ZnInGaO4 (space group R3m, rhombohedral), substitutional Au impurity at the Zn site (Au_Zn), ordered approximant, net defect charge +1 e; DFT-HSE06 (remark: its small supercell probably lowers the symmetry); distance from Au to O (the 3 nearest O) 2.01 Å; stretching force constant between Au and O (the 3 nearest O) 12.1 eV/Å²; distance from Au to O (the 4th nearest O) 2.03 Å; stretching force constant between Au and O (the 4th nearest O) 10.8 eV/Å²; distance from Au to O (the 5th nearest O) 2.51 Å; stretching force constant between Au and O (the 5th nearest O) 1.2 eV/Å²
MgO, substitutional Au impurity at the Mg site (Au_Mg), charge state +1, 2 unpaired electrons; DFT-HSE06; distance from Au to O (the 6 nearest O) 2.16 Å; stretching force constant between Au and O (the 6 nearest O) 7.6 eV/Å²